DFT results

formula	case	theory	remark	result
reaction Al(Me-amd)Cl* → AlCl* + Me-amd* on Al-terminated RuAl(100)	Me-amd: N,N'-dimethylacetamidinate	r²SCAN+rVV10//rev-vdW-DF2	the same calculation in rev-vdW-DF2 missed its lab check	activation barrier from the adsorbed reactant 0.57 eV
hydroxylated α-quartz SiO2(0001) (9.7 geminal silanols/nm²)	etch step (*O)2SiF2 + Cl2(g) → (*O)SiClF2 + *OCl (Cl2 breaking the Si-O back bond), in-plane cell area of 1.44 nm²	RPBE//r²SCAN+rVV10	not checked against measurements	adsorption energy before reaction (negative if bound) 0.06 eV
H2O on chlorinated rutile TiO2(110) (2.6 terminal Cl and 2.6 bridging Cl per nm²)	molecularly adsorbed at 0.87 per nm²	RPBE-D3//r²SCAN+rVV10	not checked against measurements; depends on the slab's thickness	adsorption energy (negative if bound) -1.02 eV
F-substituted β-Ga2O3 (C2/m, F on O sites, F/(F+O) = 5.56 at.%, 3.2×10²¹ cm⁻³)	uncharged dopants in a regular array, each next to 3 gallium atoms (1 in tetrahedral positions), r2SCAN lattice as before doping, mirror-only site symmetry, SOC ignored	LAK on r²SCAN geometries	the same calculation in HSE06 missed its lab check; another form is close in energy, and other methods may prefer it	rise of the absorption edge (undoped host with as many electrons in rigid bands) 1.893 eV; optical effective mass (undoped host with as many electrons in rigid bands) 0.587 m_e; unscreened plasma energy (undoped host with as many electrons in rigid bands) 2.73 eV